First-principles data

* La1 Ni1 (P2_1/m): r2SCAN volume 23 Å³/atom
* Si2 Sn1 (I-4m2): LDA volume 24 Å³/atom
* Cs2 Cu2 Se1 Te1 (Pm): LDA volume 36 Å³/atom
* Au1 Mo1 Se4 (P2/m): r2SCAN volume 23 Å³/atom